Calculations on the (100) surface of Sc3InN4 (I4/mmm) (11.3 Å film) with AM05 yield a conduction band minimum below the vacuum level of 2.53 eV.
Calculations on a sheet of Janus SnSSe (No. 156) (3 layers) with DFT-LDA (remark: doubtful) yield a conduction band minimum below the vacuum level of 6.32 eV.
Calculations on a sheet of Hf2ZrTiS8 (C2/m) (1 layer) with PBE+D3(BJ) yield a conduction band minimum below the vacuum level of 5.56 eV.
Calculations on the (100) surface of Al5P2As3 (I-4m2) (4.0 Å film) with HSE yield a conduction band minimum below the vacuum level of 3.49 eV.
Calculations on a Ge(S)[0] center in a sheet of GeS (32-atom cell) with PBE+D3 yield a conduction band minimum below the vacuum level of 4.21 eV.
With DFT-LDA, we obtain for a (010)-oriented surface of Ga3AlN3P (No. 8) (5.0 Å film) a conduction band minimum below the vacuum level of 4.32 eV.
Calculations on a (100)-oriented surface of PdPtS2 (No. 10) (9.2 Å film) with GGA-PBEsol yield a conduction band minimum below the vacuum level of 5.32 eV.
Calculations on a (11-20)-oriented surface of ordered CdS0.5Se0.5 (No. 156) (8.4 Å film) with SCAN yield a conduction band minimum below the vacuum level of 4.14 eV.
Calculations on a sheet of CdI2-type HfSe2 (1 layer) with MS2 yield a conduction band minimum below the vacuum level of 5.04 eV.
Calculations on the (11-20) surface of ZrSiC2 (R3m) (8.3 Å film) with GGA-PBE yield a conduction band minimum below the vacuum level of 2.92 eV.
Calculations on a (111)-oriented surface of Si (12.6 Å film, hydrogen-capped) with HSE yield a conduction band minimum below the vacuum level of 3.53 eV.
With r2SCAN+D3(BJ), we obtain for a sheet of H2CdO2 (P-3m1) (2 layers) a conduction band minimum below the vacuum level of 1.96 eV.